Computed values

When the etch step (*Si)GeI3 + H2O(g) → *SiH + GeI3(OH)(g) (H2O breaking the last Ge-Si back bond) on Si(111):H (1 H per top Si) (1.15 nm² slab model) is calculated with HSE06-D3(BJ)//r2SCAN+rVV10 with a ωB97M-V cluster correction (remark: not checked against measurements), the binding energy of the reactant to the surface (negative if bound) is -0.22 eV, the net energy change from isolated reactants to isolated products is 0.76 eV, the ΔE (separated reactants → adsorbed products) is 0.22 eV and the energy required to desorb the volatile reaction product is 0.54 eV.

When the etch step (*Ge)(*GeH)2Ge• + CH3F(g) → (*Ge)(*GeH)2GeF + CH3(g) (the dangling bond taking F from CH3F) on Ge(110):H (1 H per top Ge) (1.36 nm² slab model) is calculated with HSE06-D3(BJ)//r2SCAN+rVV10 with a ωB97M-V cluster correction (remark: not checked against measurements), the binding energy of the reactant to the surface (negative if bound) is -0.15 eV, the net energy change from isolated reactants to isolated products is 0.05 eV, the ΔE (separated reactants → adsorbed products) is -0.08 eV and the energy required to desorb the volatile reaction product is 0.13 eV.

When the reaction (O)2AlCl* + H2O → (O)2Al(OH)* + HCl (co-reactant's ligand exchange; following O-H* + AlCl3 → O-AlCl2* + HCl and then O-H* + O-AlCl2* → (O)2AlCl* + HCl; the grafted Al is bonded to two O and one OH of the surface) on a-SiO2 surface with an areal OH density of 4.1 × 10¹⁴ cm⁻² (lateral cell size 1.45 nm²) is calculated with HSE06-D3(BJ)//r2SCAN+rVV10 with a ωB97M-V cluster correction (remark: not checked against measurements; includes a rearrangement of the surface; one patch of a glass that a learned potential made), the initial-state adsorption energy ΔE_ads (negative if energetically favourable) is -1.32 eV.

When the reaction N-H* + Al(iBu)3 → N-Al(iBu)2* + isobutane (first ligand exchange) on β-Si3N4(0001) with 6.0 NH2 and 6.0 NH per nm² (1.50 nm² cell) is calculated with HSE06-D3(BJ)//r2SCAN+rVV10 with a ωB97M-V cluster correction (remark: not checked against measurements), the initial-state adsorption energy ΔE_ads (negative if energetically favourable) is -1.85 eV, the net energy change from isolated reactants to isolated products is -1.60 eV, the energy of the adsorbed products relative to the separated reactants, prior to desorption is -1.97 eV and the energy cost of releasing the product molecule from the surface into the gas phase is 0.37 eV.

We ran rev-vdW-DF2//r2SCAN+rVV10 on the ligand transfer F* + SiCl(CH3)3 → Cl* + SiF(CH3)3, which hands Cl to a top Ga atom (originally bonded to 3 F and 2 O) on fluorinated β-Ga2O3(010) with 11.6 F/nm² (A = 1.37 nm² per surface cell) (remark: not checked against measurements; the surface is metastable, as it has a lower form) and found that its initial-state adsorption energy E_ads (negative values indicate binding) is -0.83 eV, its energy of reaction between the separated reactants and the separated products is -0.74 eV, its ΔE_rxn (separated reactants → adsorbed products, before desorption) is -1.42 eV and its reaction energy of the product desorption step is 0.68 eV.

When the reaction O-H* + Pt(MeCp)Me3 → O-Pt(MeCp)Me2* + CH4 (first ligand exchange) on hydroxylated α-Al2O3(0001), with 15.3 bridging OH per nm² (lateral cell size 1.37 nm²) is calculated with HSE06-D3(BJ)//r2SCAN+rVV10 (remark: not checked against measurements), the initial-state adsorption energy ΔE_ads (negative if energetically favourable) is -0.89 eV, the net energy change from isolated reactants to isolated products is -0.43 eV, the energy of the separated products relative to the separated reactants for the best site identified is -1.03 eV, the energy of the adsorbed products relative to the separated reactants, prior to desorption is -0.65 eV and the energy cost of releasing the product molecule from the surface into the gas phase is 0.23 eV.